Simulation summary

V<sub>2</sub>Al<sub>5</sub> (space group P4/mbm)
functional: DFT-PBEsol
V/N: 15.5 Å³/atom

In4Ga4S3Se5 (space group Pm)
functional: PBE+D3(BJ)
V/N: 25.9 Å³/atom

LaYTa<sub>2</sub>O<sub>8</sub> (space group C2)
functional: DFT-PBE
V/N: 13.4 Å³/atom

Mg<sub>2</sub>Ge<sub>2</sub>C<sub>2</sub>SeS (space group Fmm2)
functional: rSCAN
V/N: 17.4 Å³/atom